PET-OMat-S (machine-learned potential) run on MnFe2Co3P3 [Amm2] finished: mean atomic volume = 11 A^3/atom
PBE run on NaMo3S3 [P6_3/m] finished: mean atomic volume = 20 A^3/atom
MACE-MPA-0 (machine-learned potential) run on ZrSnGe2O8 [C222] finished: mean atomic volume = 13 A^3/atom
PBEsol run on NbIn3N4 [Pm-3m] finished: mean atomic volume = 12 A^3/atom
PBEsol run on PdPt3As8 [R-3] finished: mean atomic volume = 18 A^3/atom
PBE run on Al4P3As [R3m] finished: mean atomic volume = 21 A^3/atom
r2SCAN+D3(BJ) run on WAsI [Pm] finished: mean atomic volume = 24 A^3/atom
PBE run on Ta3GeO8 [I-42m] finished: mean atomic volume = 12 A^3/atom
PET-OMat-S (machine-learned potential) run on Al2B3N5 [C2] finished: mean atomic volume = 8 A^3/atom
SevenNet-0 (machine-learned potential) run on TaNbTeSe7 [P1] finished: mean atomic volume = 25 A^3/atom
PBEsol run on Al3InN4 [P-43m] finished: mean atomic volume = 12 A^3/atom
PBEsol+D3 run on SnCN2H5Br3 [Amm2] finished: mean atomic volume = 16 A^3/atom
PBE+D3(BJ) run on 1T-SnSSe finished: mean atomic volume = 24 A^3/atom
LDA run on CdAs2 [I4122] finished: mean atomic volume = 24 A^3/atom
PBE+D3(BJ) run on TiSn2S4Se2 [C2/m] finished: mean atomic volume = 22 A^3/atom
r2SCAN run on In4AlP4As [Cm] finished: mean atomic volume = 25 A^3/atom